[PBEsol ΔSCF on r2SCAN+rVV10 geometries] a-HfO2 (6.7 OH/nm²), F atom (bonded to Si) of intact adsorbed SiF4, at a coverage of 0.84/nm² (remark: not checked against measurements; one small patch, and a learned potential made the glass): EB(F 1s) − EB(F 1s, F bonded to Si in SiF4 gas) = -4.70 eV
[transition-state theory on CCSD(T)//PBE0-D3(BJ)] gas-phase reaction Te(OMe)2 → TeH(OMe) + HCHO (remark: not checked against measurements): log10 of the high-pressure-limit rate constant in s⁻¹ at 200 °C = -7.9, log10 of the high-pressure-limit rate constant in s⁻¹ at 300 °C = -4.2, log10 of the high-pressure-limit rate constant in s⁻¹ at 400 °C = -1.6
[r2SCAN+rVV10] antipolar orthorhombic (Pbca) ZrO2 with Mo on 12.5% of the cation sites and charge-compensating vacancies on 6.25% of the cation sites, zero stress, one Zr26Mo4O64 special quasirandom structure (SQS): mean qB(Mo) = 2.82 e, mean qB(Zr) = 2.68 e, mean qB(O) = -1.27 e
[rev-vdW-DF2//r2SCAN+rVV10] clean (100) surface of Si0.5Ge0.5 with p(2×2) ordering of buckled dimers, reaction SiH3Me → SiH2Me* + H* (SiH3Me = methylsilane), 1.22 nm² of surface per supercell (remark: not checked against measurements; one random arrangement of the alloy): reaction energy before product desorption, relative to the separated reactants = -1.61 eV
[rev-vdW-DF2] formation of AlF* and CH3CH(CH2)CH3* from Al(CH3CH(CH2)CH3)F* on the RuAl(100) surface terminated by aluminum (remark: this method puts whole depositions too far uphill): ΔE of reaction with adsorbates at infinite separation = 0.35 eV
[optB88-vdW//rev-vdW-DF2] H loss from adsorbed MoO(NH)(OH) to give MoO(OH)N* and H* on β-Mo2N(001) with Mo/N termination (remark: this method puts whole depositions too far uphill): ΔE of reaction with adsorbates at infinite separation = -0.14 eV
[ωB97M-V//ωB97X-D3(BJ)] dissociative (e,2e) reaction of gas-phase TiH3(SH) leading to neutral TiH2(SH) and the H⁺ ion (remark: not checked against measurements): thermochemical reaction threshold ΔE(0 K) = 15.69 eV
[r2SCAN molecular dynamics] bare W(100), one impact of a neutral 8 eV He atom, incident along the normal, on a line that passes 1.08 Å from W at the top and 1.44 Å from W 1.5 Å below the top, slab at 0 K, at the moment of the greatest force on the projectile (remark: one trajectory, not a mean): F_net on the projectile = 16.5 eV/Å, internuclear distance between the projectile and the closest W atom = 1.40 Å, depth of the incident particle beneath the highest host atom (negative when above) = -0.76 Å, kinetic energy E_kin of the bombarding particle = 3.47 eV